Computed values

[r2SCAN] Ti2AlC [P63/mmc], F diffusing interstitially, top of the 3D migration barrier, 6-fold Ti-coordinated F, host C off-lattice: shortest F-Ti interatomic distance = 2.18 Å, off-centre distance of fluorine from the closest ideal carbon site (vacated) = 0.06 Å
[r2SCAN] Ti5Si3 [P63/mcm], interstitial F, most stable site, F next to 6 Ti: shortest F-Ti interatomic distance = 2.31 Å, distance from F to the nearest ideal Ti lattice site = 2.26 Å